Task: estimate the HSE06 on r2SCAN geometries result for an O atom (bonded to 1 In and 2 Ga; 3.80 Å from the defect) at an O vacancy holding one H (charge -1; as H on metal; the missing O was bonded to 3 In and 1 Zn; nearest metals In at 1.7 Å, Zn at 2.0 Å, In at 2.5 Å, In at 2.7 Å and In at 2.8 Å) in low-density amorphous InGaZnO4 (5.53 g/cm³) (remark: such values missed their lab check; a learned potential made the glass; it may ionize in a larger cell; metals trap two of the electrons, and in HSE06 such forms are almost never as stable as charge +1).
Answer: ¹⁷O NMR quadrupolar coupling parameter C_Q 6.18 MHz